We ran linear response in PBEsol on zirconium monoboride (space group R-3m) and found that its λ is 0.20.
When Ti2Rh3 (space group I4/mmm) is calculated with linear response in r2SCAN, the λ is 0.58.
We ran linear response in r2SCAN on LuMgPb (space group I4/mmm) and found that its λ is 0.189.
When yttrium tetraboride (space group P4/mbm) is calculated with linear response in r2SCAN, the λ is 0.23.
We ran linear response in r2SCAN on Ho3IrB7 (space group Cmcm) and found that its λ is 0.27.
We ran linear response in r2SCAN on RuRh8 (space group I4/mmm) and found that its λ is 0.352.
When Er2Pd3Ga5 (space group Cmc2_1) is calculated with linear response in r2SCAN, the λ is 0.56.
We ran linear response in PBEsol on Ca2ZrN2 (space group P-3m1) and found that its λ is 0.22.
We ran linear response in r2SCAN on B2 LaMg and found that its λ is 0.62.
We ran linear response in r2SCAN on Sc2MgO (space group P6_3/mmc) (spin-orbit: if heavy) and found that its λ is 0.31.
When ScHfN2 (space group R-3m) is calculated with linear response in PBEsol, the λ is 0.41.
When Ti2TcAl (space group Fm-3m) is calculated with linear response in r2SCAN, the λ is 0.23.
We ran linear response in r2SCAN on SrRhBe (space group P4/nmm) and found that its λ is 0.18.
We ran linear response in r2SCAN on Sr2Ho3Se6 (space group C2/m) and found that its λ is 0.20.
We ran linear response in r2SCAN on Sc2CuAl3 (space group R-3m) and found that its λ is 0.30.
We ran linear response in PBEsol on Hf4ZrN5 (space group R3m) and found that its λ is 0.80.
When HfNbC2 (space group R-3m) is calculated with linear response in r2SCAN, the λ is 0.64.
We ran linear response in r2SCAN on DyAuIn2 (space group Cmcm) and found that its λ is 0.45.
When LaAg2Zn3 (space group P6/mmm) is calculated with linear response in r2SCAN, the λ is 0.59.
We ran linear response in r2SCAN on Sc6Mg2N (space group Fm-3m) and found that its λ is 0.19.
We ran linear response in r2SCAN on Y8As4S3 (space group C2/m) and found that its λ is 0.36.
We ran linear response in r2SCAN on ScCu2P2 (space group P-3m1) and found that its λ is 0.31.
When Y3Ge5 (space group P-62c) is calculated with linear response in r2SCAN, the λ is 0.30.
When ScPdGa (space group Pnma) is calculated with linear response in r2SCAN, the λ is 0.63.
We ran linear response in r2SCAN on CaRhBe (space group P4/nmm) and found that its λ is 0.20.
We ran linear response in r2SCAN on Ca3AgAl3Ge2 (space group P-62m) and found that its λ is 0.18.
When La2ZnO2 (space group I4/mmm) is calculated with linear response in r2SCAN, the λ is 0.74.
We ran linear response in PBEsol on Ti4SiN2 (space group Cmcm) and found that its λ is 0.35.
We ran linear response in r2SCAN on La3OsSi2 (space group Pnma) and found that its λ is 1.28.
We ran linear response in r2SCAN on Ba2PdIn3 (space group Cm) and found that its λ is 0.24.
When LiHfAu4 (space group C2/m) is calculated with linear response in r2SCAN, the λ is 0.32.
We ran linear response in r2SCAN on Mo2Si (space group I4/mcm) and found that its λ is 0.67.